r²SCAN run on InGaZnO4 (amorphous, low density, 4.75 g/cm³), Ga atom (neighbours O at 1.84, 1.85, 1.86 and 1.95 Å; nearest metal Ga at 3.20 Å; 1.86 Å from the defect) at an O vacancy (charge +2; the missing O was bonded to 1 In and 2 Ga; nearest metals Ga at 1.9 Å, Ga at 2.0 Å, In at 2.4 Å, Ga at 3.3 Å and Ga at 3.5 Å) (remark: such values missed their lab check; a learned potential made the glass) finished: ⁷¹Ga quadrupolar coupling constant C_Q = 18.0 MHz, η (EFG) = 0.53